Calculated properties

crystal; symmetry; system; theory; remark; workfunction [eV]
MnAu₂Zn; -; (110) slab, ca. 9 Å thick, outermost gold exchanged for palladium; HSE06; -; 4.43
Ba3CaMg; Cmcm; (001) surface, 9.3 Å film; r2SCAN; -; 2.49
TiPo; P63/mmc; (10-10) surface, 6.4 Å film; PBEsol; -; 3.95
Co₄PtNi₈; #12; (100)-oriented surface, 3.9 Å thick film; HSE12s; doubtful: the cells may be in different spin or electronic states, so their differences needn't come from the stated change; 3.72
InSn₂; -; (001) slab, ca. 7 Å thick, outermost tin exchanged for lead; PBEsol+SOC; -; 3.66
SrAl₂H₂; #164; (112̄0)-oriented surface, 11.3 Å thick film; PBEsol; -; 3.79
RhCu3Ga3; P63/m; (0001) surface, 8.2 Å film; r2SCAN; -; 4.68
La2InGe; Amm2; (010) surface, 13.9 Å film; HSE06; -; 3.14
Mg2NiSi; P63/mmc; (10-10) surface, 10.6 Å film; HSE06; -; 3.47
Mg₄AgCu; #97; (100)-oriented surface, 13.0 Å thick film; HSE06; -; 3.49
Ba₂SrGe₆; #71; (100)-oriented surface, 9.3 Å thick film; GAM; -; 3.21
ZrMo₂Se₄Te₂; -; V_Te⁰ (next to 1 Mo and 2 Zr) in a sheet, periodic cell with 27 atoms; HSE06; doubtful; 5.01
MgInSnBi; -; (110) slab, around 7 Å in thickness, indices relative to the ordered structure's axes; HSE06; doubtful: this k-mesh is coarse for a metal; 4.06
FeRhCu2; I-4m2; (100) surface, 3.7 Å film; r2SCAN; -; 4.65
Ga₂BiSbO₈; #65; (100)-oriented surface, 9.7 Å thick film; N12; -; 7.00
ZnBi₂F₁₂; -; V_F⁰ (site 3 of 6) in a sheet, periodic cell with 30 atoms; LDA; doubtful; 8.92
LuScO2; R-3m; (11-20) surface, 5.2 Å film; HSE06; doubtful; 2.75
BaMgAuZn; #160; (112̄0)-oriented surface, 7.0 Å thick film; HSE06; -; 2.92
Zr2Ni4ZnAl; P-3m1; (11-20) surface, 10.1 Å film; LDA; -; 4.50
SmScGe; #139; (100)-oriented surface, 4.3 Å thick film; PBEsol; -; 2.81
NbIrCuAl; #216; (110)-oriented surface, 6.5 Å thick film; r2SCAN; -; 4.57
SrAg₂AlSe₄; #23; (001)-oriented surface, 11.7 Å thick film; r2SCAN; -; 5.84
NiAs-type titanium monosulfide; -; (112̄0)-oriented surface, 8.0 Å thick film; AM05; -; 3.63
Y₃RhNi; #11; (010)-oriented surface, 7.9 Å thick film; PBEsol; -; 3.11